Simulation summary

Crystal & Method & Remark & Result \\
\hline
tetragonal Ca₄As₂O(101) on SnSe(010) (Cmcm) & r2SCAN+rVV10 with HSE06 band edges & - & ΔE_v (Ca₄As₂O relative to SnSe) -0.194 eV; ΔE_c (Ca₄As₂O relative to SnSe) 1.18 eV \\
tetragonal CuInS₂(110) on cubic TiPtSn(110) & r2SCAN+rVV10 with HSE06 band edges & - & ΔE_v (CuInS₂ relative to TiPtSn) -0.602 eV; ΔE_c (CuInS₂ relative to TiPtSn) -0.619 eV \\
P-3m1 BaMg2P2(0001) on P63/mmc MoS2(0001) & r2SCAN+rVV10 with HSE06 band edges & - & ΔE_v (BaMg₂P₂ relative to MoS₂) 0.938 eV; ΔE_c (BaMg₂P₂ relative to MoS₂) 1.25 eV \\
F-43m InP(100) on Pnma NdScO3(101), fit 2 & r2SCAN+rVV10 with HSE06 band edges & 4f levels left out & ΔE_v (InP relative to NdScO₃) 2.62 eV; ΔE_c (InP relative to NdScO₃) -2.12 eV \\
hexagonal LiO(0001) on orthorhombic BaCO₃(001) & r2SCAN+rVV10 with HSE06 band edges & - & ΔE_v (LiO relative to BaCO₃) 1.38 eV; ΔE_c (LiO relative to BaCO₃) -0.525 eV \\
monoclinic Ag₂ZnSiS₄(010) on monoclinic BiVO₄(110), coincidence cell 2 & r2SCAN+rVV10 with HSE06 band edges & - & ΔE_v (Ag₂ZnSiS₄ relative to BiVO₄) 1.00 eV; ΔE_c (Ag₂ZnSiS₄ relative to BiVO₄) 0.846 eV \\
cubic Si(111) on cubic LiF(100), coincidence cell 2 & r2SCAN+rVV10 with HSE06 band edges & - & ΔE_v (Si relative to LiF) 5.81 eV; ΔE_c (Si relative to LiF) -4.93 eV \\
monoclinic Bi₂Se₃O₁₀(100) on tetragonal BaS₃(100) & r2SCAN+rVV10 with HSE06 band edges & - & ΔE_v (Bi₂Se₃O₁₀ relative to BaS₃) -2.33 eV; ΔE_c (Bi₂Se₃O₁₀ relative to BaS₃) -0.0914 eV \\